{"compound": "ordered Hf0.5Zr0.5O2", "space_group": "Pc", "system": "Ga_{Hf}-La_{Hf} complex, spin-1/2 center of approximate C1 symmetry in the -1 charge state, polar o-phase, Hf and Zr ordered on alternate (001) planes", "method": "DD-PBE0 on HSE06 geometries", "remark": "this charge is never the stable one", "combined contribution of all gallium atoms to the net spin magnetisation [electrons]": -0.01, "combined contribution of all hafnium atoms to the net spin magnetisation [electrons]": -0.01, "combined contribution of all lanthanum atoms to the net spin magnetisation [electrons]": 0.02, "combined contribution of all oxygen atoms to the net spin magnetisation [electrons]": 1.01, "combined contribution of all zirconium atoms to the net spin magnetisation [electrons]": -0.01}
{"compound": "gallium nitride", "system": "Pt_{i} defect, charge state +1, total spin 1/2, approximate point group C1", "method": "r2SCAN on HSE06 geometries", "combined contribution of all gallium atoms to the net spin magnetisation [electrons]": 0.01, "combined contribution of all nitrogen atoms to the net spin magnetisation [electrons]": 0.68, "combined contribution of all platinum atoms to the net spin magnetisation [electrons]": 0.31}
{"compound": "beta-gallium oxide", "space_group": "C2/m", "system": "Os_{Ga} defect, charge +1, spin 1, on the Ga site with 6 O at a mean 2.00 Å, about Cs symmetry", "method": "DD-PBE0 on HSE06 geometries", "combined contribution of all gallium atoms to the net spin magnetisation [electrons]": 0.03, "combined contribution of all oxygen atoms to the net spin magnetisation [electrons]": 0.46, "combined contribution of all osmium atoms to the net spin magnetisation [electrons]": 1.51}
{"compound": "InGaZnO4", "space_group": "P2/m", "system": "Li on Zn's site next to Mg on Zn's site, Ga and Zn ordered in rows, charge 0, spin 1/2, about C1 symmetry", "method": "r2SCAN on HSE06 geometries", "combined contribution of all gallium atoms to the net spin magnetisation [electrons]": -0.02, "combined contribution of all indium atoms to the net spin magnetisation [electrons]": 0.00, "combined contribution of all lithium atoms to the net spin magnetisation [electrons]": -0.01, "combined contribution of all magnesium atoms to the net spin magnetisation [electrons]": 0.00, "combined contribution of all oxygen atoms to the net spin magnetisation [electrons]": 1.01, "combined contribution of all zinc atoms to the net spin magnetisation [electrons]": 0.01}
{"compound": "gallium phosphide", "system": "Hf_{Ga} defect, -1 charge state, spin-1, near-C_3v symmetry", "method": "r2SCAN on HSE06 geometries", "combined contribution of all gallium atoms to the net spin magnetisation [electrons]": 0.49, "combined contribution of all hafnium atoms to the net spin magnetisation [electrons]": 0.86, "combined contribution of all phosphorus atoms to the net spin magnetisation [electrons]": 0.65}